Calculated properties

I41/amd TiO2 (anatase) as a freestanding (001) slab 6 cation layers thick, 2×2 cell, with 6 H2O taken up on each face per 57 Å² cell | PBEsol on r²SCAN+rVV10 geometries (remark: not checked against measurements; these methods wrongly put other TiO2 phases below rutile) | energy relative to the bulk rutile (P42/mnm) phase and free H2O at 0 K -223.5 meV per cation | energy of the crystal that it was cut from relative to the bulk rutile (P42/mnm) phase -63.4 meV per cation